{"compound": "cubic cobalt disilicide (CoSi2)", "space_group": "Fm-3m, #225", "system": "tin replacing cobalt", "method": "r²SCAN", "Bader charge on Sn [e]": -0.29, "magnetic moment on the Sn atom [Bohr magnetons]": 0.0, "V_rel [Å3]": 19.7, "shortest tin-silicon distance [Å]": 2.62}
{"compound": "electron-impact fragmentation of S(O)H2 gas into the cation H2S⁺ and the atomic anion O⁻", "method": "CCSD(T)//ωB97X-D3(BJ)", "remark": "not checked against measurements", "0 K thermochemical threshold energy [eV]": 11.68}
{"compound": "gas-phase dissociative electron attachment e⁻ + TeCl(NHMe) → TeCl⁻ + NHMe", "method": "r2SCAN-D4//ωB97X-D3(BJ)", "remark": "not checked against measurements", "0 K thermochemical threshold energy [eV]": -0.22}
{"compound": "gas-phase ligand exchange Cu(Me-amd) + SiH3N(CH3)2 → Cu(N(CH3)2) + SiH3N(C(CH3)(NCH3))(CH3)", "system": "Me-amd: N,N'-dimethylacetamidinate", "method": "transition-state theory with Eckart tunneling on PW6B95-D3(BJ)//ωB97X-D3(BJ)", "remark": "not checked against measurements; in ωB97M-V at 300 °C it's limited by the products' separation, so only an upper bound; overstated, as the saddle lies below the reactants", "log10 k at 100 °C (high-pressure limit, k in cm³ molecule⁻¹ s⁻¹)": -19.7, "log10 k at 200 °C (high-pressure limit, k in cm³ molecule⁻¹ s⁻¹)": -17.6, "log10 k at 300 °C (high-pressure limit, k in cm³ molecule⁻¹ s⁻¹)": -16.2, "log10 k at 400 °C (high-pressure limit, k in cm³ molecule⁻¹ s⁻¹)": -15.3}
{"compound": "180° domain wall on (010) in polar orthorhombic (Pca21) Hf0.5Zr0.5O2", "system": "with the tetragonal pattern reversed and the polar layers shifted by half a cell, cations ordered in planes that alternate along a", "method": "HSE06 on r2SCAN+rVV10 geometries", "remark": "not checked against measurements", "theoretical electronic band gap (of a single domain, on the supercell's k-mesh) [eV]": 5.74, "theoretical electronic band gap (with the walls, on the supercell's k-mesh) [eV]": 5.01, "valence-band edge shift with respect to the single domain [eV]": 0.46, "conduction-band edge shift relative to a single domain [eV]": -0.26}
{"compound": "a-La2Si2O7", "system": "reaction Si-O + H2O → Si-OH + H-O of one molecule with one Si-O bond, mean over 3 typical bonds", "method": "r2SCAN+rVV10", "remark": "barely checked against measurements; a learned potential made the glass; probably about 0.2 eV too low, to judge by coupled cluster on molecules; the search is unsure in glasses with a metal; at some sites the attacked bond doesn't fully break; a higher saddle may lie on the way; at some sites a higher saddle may lie on the way", "energy of the activated complex relative to the free gas and the bare glass [eV]": 1.03}
{"compound": "a single Ru adatom on one layer of pseudomorphic W on Ru(0001)", "method": "RPBE", "remark": "the same calculation in r2SCAN+rVV10 missed its lab check on metal adatoms; the added element's arrangement is assumed", "adatom adsorption energy E_ads (gas-phase atom as zero, negative if bound) [eV]": -6.075}
{"compound": "InAs (F-43m) with Si replacing 3.7% of the As atoms (6.6×10²⁰ cm⁻³)", "system": "periodic array of neutral dopants, at the undoped r2SCAN+rVV10 lattice, no spin-orbit coupling", "method": "TASK on r2SCAN geometries", "remark": "not checked against measurements", "doping-induced shift of the lowest sublevel of the split valence band edge [eV]": -0.515, "spectral weight in the lowest-energy level arising from valence band edge splitting [%]": 7, "doping-induced shift of the second-lowest VBM-derived level [eV]": 0.127, "share of the valence-band-edge spectral weight in the second-lowest split level [%]": 92}
{"compound": "isolated Mg⁰–Bi⁰ atom pair", "system": "lowest electronic state found, the interaction energy over the bare nuclei's repulsion", "method": "scalar-relativistic r2SCAN", "remark": "not checked against measurements", "screening function at an interatomic distance of 0.25 Å": 0.164, "screening function at an interatomic distance of 0.3 Å": 0.127, "screening function at an interatomic distance of 0.35 Å": 0.100, "screening function at an interatomic distance of 0.4 Å": 0.0803, "screening function at an interatomic distance of 0.45 Å": 0.0648, "screening function at an interatomic distance of 0.5 Å": 0.0526}
{"compound": "removal of one chlorine atom from an isolated TiClI molecule to leave TiI", "method": "B2GP-PLYP-D3(BJ)//ωB97X-D3(BJ)", "remark": "not checked against measurements", "energy required to break the bond at T = 0 K [eV]": 5.05}
{"compound": "4H-SiC:Sn (P63mc, [Sn] = 1.3×10²¹ cm⁻³, 2.78% of C sites)", "system": "periodic array of neutral dopants, site beside 4 Si (hexagonal), at the undoped r2SCAN lattice, site symmetry 3m, no spin-orbit coupling", "method": "LAK on r2SCAN geometries", "remark": "not checked against measurements; another form is close in energy, and other methods may prefer it", "ratio of free-carrier concentration in the host bands to dopant concentration": 0.00}
{"compound": "monoclinic (P21/c) Hf0.5Zr0.5O2 with Gd on 6.25% of the cation sites and Ta on 6.25% of the cation sites", "system": "stress-free, one quasi-random Hf14Zr14Gd2Ta2O64 cell", "method": "LDA", "one third of the trace of the static dielectric tensor at fixed strain": 19.0, "lowest principal low-frequency permittivity at constant strain, electronic plus ionic": 15.4, "median principal value of the static relative permittivity tensor, constant strain": 19.9, "largest principal static εr at constant strain": 21.8}
{"compound": "cubic molybdenum (Mo)", "space_group": "Im-3m, #229", "system": "sulfur interstitial, under 1 bar each of H2S and H2, if no compound forms", "method": "RPBE on rescaled r2SCAN geometries", "remark": "not checked against measurements", "log10 of the sulfur solubility (atoms per host atom) at 100 °C": -58.7, "log10 of the sulfur solubility (atoms per host atom) at 400 °C": -33.7, "log10 of the sulfur solubility (atoms per host atom) at 800 °C": -21.9}
{"compound": "α-cristobalite SiO2(101) with a single-silanol density of 4.9 nm⁻²", "system": "band of the rock of CH3 bonded to Si (the higher in wavenumber of 2 such; 2 modes per cell) at the reacting site after the step O-H* + SiMe2(NMe2)2 → O-SiMe2(NMe2)* + HNMe2, 1.6 nm² cell", "method": "r2SCAN+rVV10", "remark": "not checked against measurements; the product may have lower forms", "per-cell infrared absorption intensity for light polarized normal to the surface [km/mol]": 20}
{"compound": "gas-phase dissociation Ir(hfac)(C2H4)2 → Ir(C2H4)2 + hfac", "system": "hfac: hexafluoroacetylacetonato", "method": "ωB97M-V//ωB97X-D3(BJ)", "remark": "not checked against measurements", "energy required to break the bond at T = 0 K [eV]": 4.00}
{"compound": "diamond cubic silicon", "system": "antimony-vacancy complex, charge -2, spin 1/2, about D3d symmetry, nucleus: Si with 4 Si at 2.36 to 2.37 Å, 6.06 Å from the atom with the most spin, mean of 6 alike", "method": "r2SCAN on HSE06 geometries", "remark": "probably depends on the cell's size; sensitive to the k-mesh; the isotropic part lacks core polarization", "²⁹Si Fermi contact term [MHz]": -9.89, "anisotropic ²⁹Si hyperfine constant b (A∥ = a + 2b) [MHz]": -0.92}